DFT results

We ran HSE06 on bromine on the sulfur site (Br_S) in InSbS (No. 12) (remark: further charges may be stable) and found that its (+/-) level relative to the valence band maximum is 1.17 eV and its (+/-) level's depth below the conduction band minimum is 0.24 eV.
When a hydrogen interstitial defect (Hᵢ) in ordered Hg₀.₂₅Cd₀.₇₅Te (No. 121) is calculated with r²SCAN+rVV10 with HSE06 band edges, the (+/-) level relative to the valence band maximum is 1.04 eV and the (+/-) level's depth below the conduction band minimum is 0.11 eV.
We ran r²SCAN with HSE06 band edges on an arsenic interstitial (Asᵢ) in GeAs₂O₄ (No. 14) (remark: further charges may be stable) and found that its (3+/2+) level relative to the valence band maximum is 0.60 eV, its (3+/2+) level's depth below the conduction band minimum is 3.38 eV, its (2+/+) level relative to the valence band maximum is 1.14 eV, its (2+/+) level's depth below the conduction band minimum is 2.84 eV, its (+/0) level relative to the valence band maximum is 1.45 eV and its (+/0) level's depth below the conduction band minimum is 2.53 eV.
When a hydrogen interstitial defect (Hᵢ) in ScWN₃ (No. 11) is calculated with DD-RSH-CAM (remark: further charges may be stable), the (+/-) level relative to the valence band maximum is 2.84 eV and the (+/-) level's depth below the conduction band minimum is 0.06 eV.
We ran r²SCAN+rVV10 with HSE06 band edges on a hydrogen interstitial defect (Hᵢ) in InAsS₃ (No. 36) and found that its (+/-) level relative to the valence band maximum is 0.95 eV and its (+/-) level's depth below the conduction band minimum is 0.55 eV.
When oxygen on the nitrogen site (O_N) in Mg(NH₃)₂Cl₂ (No. 12) is calculated with HSE06 (remark: The perfect crystal gains by a distortion that a defect or a carrier set off in another calculation, so it is probably unstable at 0 K, and these numbers are for the undistorted form), the (+/-) level relative to the valence band maximum is 3.67 eV and the (+/-) level's depth below the conduction band minimum is 2.71 eV.
We ran r²SCAN with HSE06 band edges on C on O's site in BaZnTe2O7 (Ama2) (site 4b at 0.25 0.48 0.97) (remark: further charges may be stable) and found that its (4+/3+) level relative to the valence band maximum is 1.36 eV, its (4+/3+) level's depth below the conduction band minimum is 2.21 eV, its (3+/2+) level relative to the valence band maximum is 1.45 eV, its (3+/2+) level's depth below the conduction band minimum is 2.13 eV, its (2+/0) level relative to the valence band maximum is 2.25 eV and its (2+/0) level's depth below the conduction band minimum is 1.32 eV.
When iron on the copper site (Fe_Cu) in CuGaOS (No. 14) is calculated with HSE06, the (+/0) level relative to the valence band maximum is 1.26 eV and the (+/0) level's depth below the conduction band minimum is 0.08 eV.
We ran HSE06 on a vacancy on the antimony sublattice (V_Sb) in CoSbS₃ (No. 62) and found that its (-/3-) level relative to the valence band maximum is 0.70 eV and its (-/3-) level's depth below the conduction band minimum is 0.36 eV.
We ran r²SCAN with HSE06 band edges on a vacancy on the nitrogen sublattice (V_N) in MgGeN₂ (No. 122) and found that its (3+/2+) level relative to the valence band maximum is 0.28 eV, its (3+/2+) level's depth below the conduction band minimum is 3.68 eV, its (2+/+) level relative to the valence band maximum is 0.43 eV, its (2+/+) level's depth below the conduction band minimum is 3.53 eV, its (+/0) level relative to the valence band maximum is 2.71 eV and its (+/0) level's depth below the conduction band minimum is 1.25 eV.
When lithium on the magnesium site (Li_Mg) in ordered Mg₀.₂₅Zn₀.₇₅Se (No. 215) is calculated with DD-RSH-CAM (remark: further charges may be stable), the (+/-) level relative to the valence band maximum is 0.65 eV and the (+/-) level's depth below the conduction band minimum is 2.69 eV.
When Nd on Ba's site in Ba4Sb6O19 (I23) is calculated with HSE06 (remark: 4f levels left out), the (+/0) level relative to the valence band maximum is 2.73 eV and the (+/0) level's depth below the conduction band minimum is 0.05 eV.
When a vacancy on the oxygen sublattice (V_O) in Ba₃(BO₃)As (No. 194) is calculated with r²SCAN with HSE06 band edges (remark: further charges may be stable), the (2+/+) level relative to the valence band maximum is 0.14 eV, the (2+/+) level's depth below the conduction band minimum is 2.15 eV, the (+/0) level relative to the valence band maximum is 0.83 eV and the (+/0) level's depth below the conduction band minimum is 1.46 eV.
When a vacancy on the oxygen sublattice (v_O) in zircon-type LuVO₄ (No. 141) is calculated with DD-RSH-CAM (remark: further charges may be stable), the (+/0) level relative to the valence band maximum is 4.61 eV and the (+/0) level's depth below the conduction band minimum is 1.38 eV.
We ran DD-RSH-CAM on a vacancy on the sulfur sublattice (V_S) in ordered AgAlSe₀.₅S₁.₅ (No. 5) (on the 4c site with fractional coordinates (0.25, 0.27, 0.7)) and found that its (2+/0) level relative to the valence band maximum is 1.46 eV, its (2+/0) level's depth below the conduction band minimum is 2.11 eV, its (0/-) level relative to the valence band maximum is 2.95 eV, its (0/-) level's depth below the conduction band minimum is 0.62 eV, its (-/2-) level relative to the valence band maximum is 3.51 eV and its (-/2-) level's depth below the conduction band minimum is 0.06 eV.
We ran HSE06 on a vacancy on the oxygen sublattice (V_O) in L-SbOF (No. 62) (remark: further charges may be stable) and found that its (2+/0) level relative to the valence band maximum is 2.45 eV and its (2+/0) level's depth below the conduction band minimum is 1.74 eV.
We ran DD-RSH-CAM on a hydrogen interstitial defect (Hᵢ) in beta-ZrNBr and found that its (+/-) level relative to the valence band maximum is 2.23 eV and its (+/-) level's depth below the conduction band minimum is 0.67 eV.
We ran DD-RSH-CAM on a vacancy on the sulfur sublattice (V_S) in Ge₃SeS₂ (No. 11) (2e site (0.73, 0.25, 0.95)) (remark: further charges may be stable) and found that its (2+/-) level relative to the valence band maximum is 0.50 eV, its (2+/-) level's depth below the conduction band minimum is 0.35 eV, its (-/2-) level relative to the valence band maximum is 0.64 eV and its (-/2-) level's depth below the conduction band minimum is 0.21 eV.
We ran r²SCAN with HSE06 band edges on Be on Al's site in delafossite AgAlO2 (R-3m) and found that its (0/-) level relative to the valence band maximum is 0.16 eV and its (0/-) level's depth below the conduction band minimum is 2.64 eV.
We ran DD-RSH-CAM on fluorine on the selenium site (F_Se) in TeSe₅ (No. 5) (on the 4c site with fractional coordinates (0.11, 0.62, 0.82)) and found that its (+/0) level relative to the valence band maximum is 0.40 eV, its (+/0) level's depth below the conduction band minimum is 0.94 eV, its (0/-) level relative to the valence band maximum is 0.98 eV and its (0/-) level's depth below the conduction band minimum is 0.37 eV.
When a barium antisite on the yttrium site (Ba_Y) in Ba₂YAlSe₅ (No. 2) is calculated with r²SCAN+rVV10 with HSE06 band edges, the (0/-) level relative to the valence band maximum is 0.68 eV and the (0/-) level's depth below the conduction band minimum is 1.85 eV.
When the tungsten-gallium pair (W_In–Ga_Zn) in InGaZnO₄ (No. 10) (long-range-ordered alloy) is calculated with HSE06, the (3+/2+) level relative to the valence band maximum is 2.33 eV and the (3+/2+) level's depth below the conduction band minimum is 0.65 eV.
We ran r2SCAN on F on O's site next to Zr on Sc's site in cubic Sc2O3 (Ia-3) and found that its (2+/+) level relative to the valence band maximum is 3.91 eV, its (+/0) level relative to the valence band maximum is 4.00 eV, its (0/-) level relative to the valence band maximum is 4.61 eV and its (-/2-) level relative to the valence band maximum is 4.72 eV.
When nitrogen on the carbon site (N_C) in B₄C (No. 8) (2a position with (x, y, z) = (0.57, 0, 0.92)) is calculated with DD-RSH-CAM, the (+/-) level relative to the valence band maximum is 2.82 eV and the (+/-) level's depth below the conduction band minimum is 1.21 eV.
When a phosphorus antisite on the selenium site (P_Se) in CdInPSe (No. 160) is calculated with r²SCAN+rVV10 with HSE06 band edges, the (0/-) level relative to the valence band maximum is 0.05 eV and the (0/-) level's depth below the conduction band minimum is 1.31 eV.
We ran HSE06 on Pb on Bi's site in Bi2Mo3O12 (P21/c) (site 4e at 0.09 0.13 0.42) and found that its (+/-) level relative to the valence band maximum is 0.84 eV and its (+/-) level's depth below the conduction band minimum is 2.84 eV.
When the nitrogen-fluorine pair (Nᵢ–F_O) in m-HfO₂ is calculated with HSE06 (remark: F_O–N_i(-2) can rearrange into a lower defect; F_O–N_i can rearrange into a lower defect), the (0/2-) level relative to the valence band maximum is 3.30 eV and the (0/2-) level's depth below the conduction band minimum is 2.38 eV.
We ran r²SCAN with HSE06 band edges on carbon on the phosphorus site (C_P) in Au₃SnP₇ (No. 11) (crystallographic site 4f, (x, y, z) = (0.17, 0.08, 0.83)) and found that its (0/-) level relative to the valence band maximum is 0.02 eV and its (0/-) level's depth below the conduction band minimum is 0.46 eV.
When fluorine on the selenium site (F_Se) in HgCd₂Se₂S (No. 36) is calculated with HSE06, the (+/0) level relative to the valence band maximum is 1.20 eV and the (+/0) level's depth below the conduction band minimum is 0.00 eV.
When a vacancy on the oxygen sublattice (V_O) in NaErO₂ (No. 15) (at (0.21, 0.44, 0.21), Wyckoff 8f) is calculated with HSE06 (remark: 4f levels left out), the (2+/+) level relative to the valence band maximum is 2.70 eV, the (2+/+) level's depth below the conduction band minimum is 3.17 eV, the (+/0) level relative to the valence band maximum is 4.10 eV and the (+/0) level's depth below the conduction band minimum is 1.78 eV.
We ran r²SCAN with HSE06 band edges on a hydrogen interstitial defect (Hᵢ) in RuPSe (No. 14) (remark: further charges may be stable) and found that its (+/-) level relative to the valence band maximum is 0.76 eV and its (+/-) level's depth below the conduction band minimum is 0.05 eV.
We ran r2SCAN on the magnesium-carbon pair (Mg_Ga–C_O) in monoclinic Ga₂O₃ (remark: the host may rearrange around C_O–Mg_Ga(+3)) and found that its (3+/2+) level relative to the valence band maximum is 1.41 eV.